DFT results

(101) surface of α-cristobalite SiO2 with a single-silanol density of 4.9 nm⁻², O atom (in CoHO2; bonded to O and Co; accepting an H bond from O) of the adsorbed product of the step O-Co(C5H5)* + H2O2 → O-Co(OOH)* + CpH (earlier: CoCp2 binds at O-H and loses Cp as CpH), adsorbate coverage of 0.61 per nm² | r2SCAN+rVV10 (remark: the product may have lower forms) | oxygen–oxygen bond length 1.47 Å | bond length d(O-Co) 1.81 Å | accepted H-bond length (H···acceptor, O donor) 1.69 Å | height z (z = 0 at the top heavy atom of the adsorbate-free surface) 1.3 Å
Ge(100)-(2×1), with one H on each dimer atom, O atom (in HO3; bonded to 2 O) of reacted O3 (turned into HO3 (with H from the slab, on Ge)), coverage 0.78 per nm² | r2SCAN+rVV10 (remark: other products may be lower) | oxygen–oxygen bond length 1.43 Å | height z (z = 0 at the top heavy atom of the adsorbate-free surface) 2.2 Å